Calculated properties

| compound | system | theory | remark | result |
|---|---|---|---|---|
| hydroxylated monoclinic HfO2(-111), with 2.3 terminal OH and 2.3 bridging OH per nm² | F atom (bonded to Hf, and to Hf of the surface; one of 2 alike) of intact adsorbed HfF4, coverage 0.76 per nm² | PBEsol ΔSCF on r2SCAN+rVV10 geometries | its lab check passed, but had no case like this | core-level F 1s binding energy (from the vacuum level of the adsorbate-free surface, calibrated to one measured line) 690.50 eV |
| β-Si3N4(0001) (6.0 NH2/nm², 6.0 NH/nm²) | F atom (bonded to B; one of 3 alike) of intact adsorbed BF3, 0.67 nm⁻² coverage | PBEsol ΔSCF on r2SCAN+rVV10 geometries | its lab check passed, but had no case like this | core-level F 1s binding energy (from the vacuum level of the adsorbate-free surface, calibrated to one measured line) 689.74 eV |
| bare α-Al2O3(0001) | F atom (bonded to C, and to Al of the surface) of intact adsorbed octafluorocyclobutane, coverage 0.73 per nm² | PBEsol ΔSCF on r2SCAN+rVV10 geometries | its lab check passed, but had no case like this; less sure, as electrons probably drifted into a level that the hole pulls down | core-level F 1s binding energy (from the vacuum level of the adsorbate-free surface, calibrated to one measured line) 694.80 eV |
| bare RuAl (110) substrate | F atom (bonded to B, and to Ru of the surface; one of 2 alike) of intact adsorbed BF3, 1.00 nm⁻² coverage | r2SCAN ΔSCF on r2SCAN+rVV10 geometries | its lab check passed, but had no case like this | core-level F 1s binding energy (from the Fermi level, calibrated to one measured line) 685.79 eV |